Q: What does the filling of voids (the only filling that fitted) give for Sr3Tc4O12 (space group Im-3m, #229) (element: Na)?
A: The sodium atoms accommodated per host formula unit is 1.